r²SCAN gives BaCo2Ge2 (I4/mmm) a theoretical density of 6.59 g/cm^3, a formation energy ΔEcp relative to the most competing phases of 53 meV atom⁻¹, a cohesive energy of 4.18 eV atom⁻¹ and a N(EF) of 0.29 per eV per atom.

AFQMC on cohesion (against r²SCAN+rVV10) predicts that BaSn2Cl6 (P-31m, no. 162) has a cohesive energy correction ΔE_coh from AFQMC of -0.02 eV atom⁻¹.

r²SCAN predicts that Co3Ga2Ge2 (Immm, no. 71) has a formation enthalpy of -0.09 eV atom⁻¹.

r²SCAN predicts that Cu2HgGeSeS3 (Cm, no. 8) has a formation enthalpy of -0.35 eV atom⁻¹.